At the rev-vdW-DF2 on r2SCAN+rVV10 geometries level, lone vanadium adatom on suspended monolayer 1H-WSe₂ with one oxygen dopant replacing an Se atom of the upper face (remark: not checked against measurements; the path crosses beside the opening; from below, a trap on the path costs more to leave; assumes that the spin changes freely) shows a permeation barrier through the sheet from the upper side, relative to the adsorption site where the atom lands of 1.27 eV and an energy barrier for penetration through the sheet from below, measured from the landing site of 0.98 eV. According to r2SCAN+rVV10, single Zn atom on S-deficient freestanding monolayer 1T-PtS₂, one S atom removed from the top surface (remark: not checked against measurements; assumes that the spin changes freely) has a permeation barrier through the sheet from the upper side, relative to the adsorption site where the atom lands of 1.88 eV and an energy barrier for penetration through the sheet from below, measured from the landing site of 1.56 eV. According to HSE06+rVV10 on r2SCAN+rVV10 geometries, a single Re adatom on freestanding 1H-MoS₂ monolayer with a vertical O_S + O_S substitutional pair (remark: not checked against measurements; a trap on the path costs more to leave) has an energy barrier for passing through the monolayer from the landing site of 1.56 eV. According to HSE06+rVV10 on r2SCAN+rVV10 geometries, one niobium atom on an unsupported 1H-WS₂ monolayer with two neighbouring sulfur vacancies on the upper side (remark: not checked against measurements; from below, a trap on the path costs more to leave) has a permeation barrier through the sheet from the upper side, relative to the adsorption site where the atom lands of 4.25 eV and an energy barrier for penetration through the sheet from below, measured from the landing site of 0.99 eV. At the HSE06-D3(BJ) on r2SCAN+rVV10 geometries level, free-standing graphene with a Stone-Wales defect and one O atom (remark: r2SCAN+rVV10 missed the one such barrier measured; bonds of the sheet break open; only between two bound sites, not for getting free; partly strain, at r2SCAN+rVV10's lattice constant) shows an energy barrier for passing through the sheet from the landing site of 2.24 eV. According to rev-vdW-DF2 on r2SCAN+rVV10 geometries, a single Sr adatom on freestanding 1H-MoS₂ monolayer with a vertical O_S + O_S substitutional pair (remark: not checked against measurements; may not be converged; assumes that the spin changes freely) has an energy barrier for passing through the monolayer from the landing site of 6.96 eV. At the RPBE on r2SCAN+rVV10 geometries level, Ta adatom on freestanding pristine 1H-WSe₂ monolayer, biaxially stretched by 2% (remark: not checked against measurements; the top is a crossing of two electronic states; a trap on the path costs more to leave; assumes that the spin changes freely) shows an energy barrier for passing through the monolayer from the landing site of 0.30 eV. At the r2SCAN+rVV10 level, one Sr atom on free-standing monolayer 1T-HfS2 with two S vacancies, one in each face and as close as they can be (remark: not checked against measurements; assumes that the spin changes freely) shows an energy barrier for passing through the monolayer from the landing site of 2.11 eV. At the rev-vdW-DF2 on r2SCAN+rVV10 geometries level, single Nb atom on S-deficient freestanding monolayer 1T-SnS₂, one S atom removed from the top surface (remark: not checked against measurements; may not be converged; a trap on the path costs more to leave; from below, a trap on the path costs more to leave) shows a permeation barrier through the sheet from the upper side, relative to the adsorption site where the atom lands of 0.30 eV and an energy barrier for penetration through the sheet from below, measured from the landing site of 1.30 eV. At the r2SCAN+rVV10 level, single Hf atom on free-standing monolayer 1H-MoSe₂ with a V_MoSe6 vacancy complex (one Mo and its six Se neighbours missing) (remark: not checked against measurements; the empty opening is metastable; a trap on the path costs more to leave; leaving the opening costs more) shows an energy barrier for passing through the monolayer from the landing site of 0.15 eV. At the HSE06+rVV10 on r2SCAN+rVV10 geometries level, single Ca atom on S-deficient freestanding monolayer 1T-TiS₂, one S atom removed from the top surface (remark: not checked against measurements) shows a permeation barrier through the sheet from the upper side, relative to the adsorption site where the atom lands of 1.84 eV and an energy barrier for penetration through the sheet from below, measured from the landing site of 2.38 eV. According to rev-vdW-DF2 on r2SCAN+rVV10 geometries, the system of one Si atom and a single unsupported 1H-WS₂ sheet without defects (remark: r2SCAN+rVV10 missed the one such barrier measured; bonds of the sheet break open; the atom probably desorbs more easily than it passes; assumes that the spin changes freely; partly strain, at r2SCAN+rVV10's lattice constant) has an energy barrier for passing through the sheet from the landing site of 3.31 eV.